DFT results

PET-MAD-S 1.6 (machine-learned potential) run on HfZr3O8 (I-42m), -2% uniaxial strain along [110] finished: E_strain = 3.536 meV atom⁻¹, uniaxial normal stress (compression negative) = -5.164 GPa
PET-OMat-S (machine-learned potential) run on CoCdO2 (R-3m), +1.2% (0001) biaxial strain finished: E_strain = 2.200 meV atom⁻¹, ⟨σ∥⟩ (tension positive) = 2.499 GPa
PBE run on orthorhombic tridymite (silica) (C222_1), +2.4% (001) biaxial strain finished: E_strain = 2.863 meV atom⁻¹, ⟨σ∥⟩ (tension positive) = 1.558 GPa
PBE run on ordered Sn0.5Ge0.25Si0.25 (C2/m), +1.5% (100) biaxial strain finished: E_strain = 4.457 meV atom⁻¹, ⟨σ∥⟩ (tension positive) = 1.641 GPa
MACE-MPA-0+D3(BJ) (machine-learned potential) run on manganese selenide (MnSe) (Cmc2_1), +2% strain along [010], no Poisson relaxation (remark: doubtful) finished: E_strain = 1.887 meV atom⁻¹, uniaxial normal stress (compression negative) = 1.197 GPa
PET-OMAD-S+D3(BJ) (machine-learned potential) run on AlGa2As3 (Imm2), +1% (001) biaxial strain finished: E_strain = 1.341 meV atom⁻¹, ⟨σ∥⟩ (tension positive) = 0.961 GPa
CHGNet 0.3.0+D3(BJ) (machine-learned potential) run on vacancy-ordered double perovskite Rb2SnBr6 (Fm-3m), -2.25% biaxial strain in the (001) plane finished: E_strain = 1.374 meV atom⁻¹, ⟨σ∥⟩ (tension positive) = -0.296 GPa
PBE run on HfAl2CdO6 (P-3m1), +3% (0001) biaxial strain finished: E_strain = 12.35 meV atom⁻¹, ⟨σ∥⟩ (tension positive) = 5.750 GPa